First-principles data

compound; system; method; remark; result
wurtzite GaN with Sc on 8.33% of the cation sites; (0001) film at +3% biaxial strain, one quasi-random Ga44Sc4N48 cell, uniform polarization reversal through the layered hexagonal structure; r2SCAN; not checked against measurements; "polarization switching barrier 372.7 meV per formula unit; total energy change on polarization reversal with the dopant configuration frozen 0.0 meV per formula unit"
Mg-Hf co-doped wurtzite AlN with 4.17% Mg and 4.17% Hf on the cation sites; no applied stress, one quasirandom Al₄₄Mg₂Hf₂N₄₈ supercell, single-domain homogeneous reversal by way of the h-BN-type structure; LDA; not checked against measurements; "polarization switching barrier 156.6 meV per formula unit; total energy change on polarization reversal with the dopant configuration frozen 2.5 meV per formula unit; spontaneous polarization P_s (half the switched charge along c) 131.3 μC cm⁻²"
wurtzite GaN with Gd on 16.7% of the cation sites; (0001) film at -2% biaxial strain, one quasi-random Ga40Gd8N48 cell, lowest unconstrained path found for polarization reversal in 48 formula units; r2SCAN; not checked against measurements; polarization switching barrier 91.0 meV per formula unit
polar orthorhombic (Pca21) Hf0.5Zr0.5O2 with Gd on 6.25% of the cation sites and compensating vacancies on 1.56% of the O sites; (111) film at -1% biaxial strain, one quasi-random Hf15Zr15Gd2O63 cell, uniform polarization reversal with the polar and spacer layers swapping roles; PBEsol; not checked against measurements; "polarization switching barrier 46.5 meV per formula unit; total energy change on polarization reversal with the dopant configuration frozen 20.0 meV per formula unit; spontaneous polarization P_s (half the switched charge along c) 50.8 μC cm⁻²"
polar Pca2₁ phase of HfO₂ with 6.25 cat.% Al and compensating vacancies on 1.56% of O sites; film orientation (001), biaxial strain -2%, one Hf₃₀Al₂O₆₃ SQS, switching path: uniform, via tetragonal; PBEsol; not checked against measurements; "polarization switching barrier 66.9 meV per formula unit; total energy change on polarization reversal with the dopant configuration frozen 37.4 meV per formula unit; spontaneous polarization P_s (half the switched charge along c) 52.6 μC cm⁻²"
polar Pca2₁ phase of Hf₀.₅Zr₀.₅O₂ with 18.8 cat.% In and compensating vacancies on 4.69% of O sites; stress-free, one SQS (Hf₁₃Zr₁₃In₆O₆₁), homogeneous switching, polar layers become spacers and spacers become polar; PBEsol; "not checked against measurements; the polar phase is strongly distorted; a more distorted form of the stress-free polar phase is lower"; "polarization switching barrier 35.3 meV per formula unit; total energy change on polarization reversal with the dopant configuration frozen 34.7 meV per formula unit; spontaneous polarization P_s (half the switched charge along c) 38.1 μC cm⁻²"
polar Pca2₁ phase of Hf₀.₅Zr₀.₅O₂ with 6.25 cat.% La and compensating vacancies on 1.56% of O sites; film orientation (001), -3% biaxial strain, single quasi-random Hf₁₅Zr₁₅La₂O₆₃ supercell, lowest unconstrained path located for switching 32 formula units; r²SCAN+rVV10; "not checked against measurements; the path passes a structure below both polar states"; polarization switching barrier 23.6 meV per formula unit
polar Pca2₁ phase of ZrO₂ with 6.25 cat.% Mg and compensating vacancies on 3.12% of O sites; unstressed, one Zr₃₀Mg₂O₆₂ SQS, uniform polarization inversion, SA-type oxygen displacement across the cation planes, Pbcm structure on the path; r²SCAN+rVV10; not checked against measurements; "polarization switching barrier 134.4 meV per formula unit; total energy change on polarization reversal with the dopant configuration frozen 20.5 meV per formula unit; spontaneous polarization P_s (half the switched charge along c) 71.8 μC cm⁻²"
Gd-substituted wurtzite Al₀.₇₅Sc₀.₂₅N (12.5% cation-site substitution); no applied stress, one quasirandom Al₃₀Sc₁₂Gd₆N₄₈ supercell, single-domain homogeneous reversal by way of the h-BN-type structure; r²SCAN+rVV10; not checked against measurements; "polarization switching barrier 136.0 meV per formula unit; total energy change on polarization reversal with the dopant configuration frozen 10.4 meV per formula unit"
B-substituted wurtzite AlN (4.17% cation-site substitution); film orientation (0001), -1% biaxial strain, single quasi-random Al₄₆B₂N₄₈ supercell, lowest unconstrained path located for switching 48 formula units; LDA; not checked against measurements; polarization switching barrier 93.0 meV per formula unit
Lu-substituted wurtzite Al₀.₆₇Sc₀.₃₃N (2.08% cation-site substitution); no applied stress, one quasirandom Al₃₁Sc₁₆LuN₄₈ supercell, single-domain homogeneous reversal by way of the h-BN-type structure; PBEsol; not checked against measurements; "polarization switching barrier 52.5 meV per formula unit; total energy change on polarization reversal with the dopant configuration frozen 2.8 meV per formula unit; spontaneous polarization P_s (half the switched charge along c) 106.6 μC cm⁻²"
Pca2₁ Hf₀.₅Zr₀.₅O₂; (001) epitaxial film, biaxial strain of -1%, alloy modelled by one Hf₁₆Zr₁₆O₆₄ SQS, spatially uniform switching by oxygen transit through the metal planes, via Pbcm; HSE06 on r²SCAN+rVV10 geometries; not checked against measurements; polarization switching barrier 178.3 meV per formula unit